First-principles data

formula  system  functional  remark  segregation energy from the fifth atomic layer to the top atomic layer (a site that bears an adatom) (negative if favourable) [eV]
H-covered GaN(0001)-(2×2) surface with N adatoms  neutral B atom on Ga's site, 1.05 nm² supercell  ωB97M-V//r²SCAN+rVV10  r2SCAN+rVV10 missed its lab check; includes a rearrangement of the surface; the dopant has lost some of that site's bonds  0.06